Computed values

According to PBE0-D3(BJ) on r2SCAN+rVV10 geometries, the reaction P=O + NH3 → P(NH2)-OH of one molecule with one P=O bond in Si32P4O74 supercell representing PSG with Si/P = 8 (at one 1.45 Å bond picked as typical, with the attacked P bonded to 4 O, and the double bond's O to 1 P) (remark: barely checked against measurements; the glass is a bond-switching model; probably about 0.2 eV too low, to judge by coupled cluster on molecules) has a transition-state energy relative to the gas-phase molecule and pristine glass of 1.45 eV and an E_act with respect to the molecule's most favorable state next to the bond of 1.86 eV.

At the r2SCAN with semicore states level, an In atom (bonded to 6 O at 2.07 to 2.30 Å) in a-In–Ga–Zn–O with cation ratio In:Ga:Zn = 5:1:3 (defect-free, quenched sample 2) (remark: such values missed their lab check, which had only other elements; a learned potential made the glass) shows a ¹¹⁵In NMR quadrupolar coupling parameter C_Q of -220 MHz.

At the ωB97M-V//r2SCAN+rVV10 level, the reaction Si-H* + BuPO3H2 → Si-O2P(OH)Bu* + H2 (BuPO3H2 = butylphosphonic acid) on 2×1-reconstructed Si(100) with both atoms of each dimer terminated by one H apiece (1.18 nm² cell) (remark: r2SCAN+rVV10 missed its lab check on barriers) shows an activation energy from the adsorbed state of 1.15 eV and an ETS relative to the separated reactants of 0.35 eV.

According to ωB97M-V/SMD//B3LYP-D4, the aqueous cleavage of the Si-N bond of SiCl(OH)2-NHSiH3 (a cluster model of nitride with leftover Cl) by water (helped by H3PO4) (3 further explicit waters, etchant at 1 mol/L, associative path) (remark: this method missed its lab check) has an electronic energy of the post-reactive complex measured from the reactants at infinite separation of -93.5 kJ/mol.

At the one-shot HSE06 on r2SCAN+rVV10 orbitals and geometries level, a vacuum-separated HfO2 (110) slab containing 12 cation planes and constructed from the cubic structure (space group Fm-3m) (bare, held to its symmetry) (remark: not checked against measurements; keeps its phase only while its symmetry is held; the k-mesh can miss a band edge) shows an average ionization potential of the two surfaces of 5.87 eV, a χ (mean of both faces) of 1.21 eV and a computed energy band gap (counting any surface states) of 4.66 eV.

At the TASK on r2SCAN geometries level, H-doped ZnO (P63mc, 2.08% of O sites substituted, 8.8×10²⁰ cm⁻³) (periodic array of neutral dopants, at the undoped r2SCAN lattice, site symmetry 3m, no spin-orbit coupling) (remark: not checked against measurements; another form is close in energy, and other methods may prefer it) shows a Fermi level relative to the conduction band minimum of 0.840 eV.

At the HSE level, Hf on In's site next to interstitial O in InGaZnO4 (P2/m) (Ga and Zn ordered in rows, charge +2, spin 1/2, on the In site with 6 O at a mean 2.19 Å, about Cs symmetry, nucleus: Hf with 7 O at 2.04 to 2.30 Å, part of the defect, 2.3 Å from the atom with the most spin) (remark: the isotropic part lacks core polarization) shows a smallest-magnitude principal value of the ¹⁷⁷Hf hyperfine tensor of -7.05 MHz, a hafnium-177 hyperfine interaction tensor eigenvalue with the middle absolute value of -7.53 MHz and a largest-magnitude principal value of the ¹⁷⁷Hf hyperfine tensor of -8.94 MHz.

At the r2SCAN on HSE06 geometries level, the Ge(Al) defect in aluminium nitride (charge 0, spin 1/2, about Cs symmetry, nucleus: Al with 4 N at 1.89 to 1.90 Å, 5.2 Å from the atom with the most spin) (remark: this charge is never the stable one) shows a quadrupole coupling constant CQ(²⁷Al) of 1.71 MHz and a spin density integrated over the atom's Voronoi cell of 0.003 electrons.

At the ωB97X-D3(BJ) level, gaseous NiI⁻ (triplet, anion of: nickel monoiodide) (remark: a ground state's spin is unsure) shows a Ni–I distance of 2.527 Å.

At the rev-vdW-DF2//r2SCAN+rVV10 level, the reaction Hacac → acac* + H* (by O-H scission; Hacac = acetylacetone (enol)) on hydroxylated (-111) surface of monoclinic ZrO2, with 4.5 bridging OH groups per nm² (1.33 nm² cell) (remark: not checked against measurements) shows a reaction energy from the separated reactants to the adsorbed products of -1.38 eV.

According to ωB97M(2)//PBE0-D3(BJ), the gas-phase reaction CuMe → Cu + Me has a bond dissociation energy at 298 K (as an enthalpy) of 248.8 kJ/mol.

At the PBEsol on HSE06 geometries level, Al on Ga's site next to interstitial O in β-Ga2O3 (C2/m) (charge +1, spin 1/2, on the Ga site with 6 O at a mean 2.00 Å, about C1 symmetry, nucleus: Ga with 6 O at 1.91 to 2.09 Å, 2.91 Å from the atom with the most spin) (remark: the isotropic part lacks core polarization) shows a ⁶⁹Ga isotropic hyperfine coupling of -23.9 MHz and a ⁶⁹Ga anisotropic hyperfine parameter b (A∥ = a + 2b) of -0.10 MHz.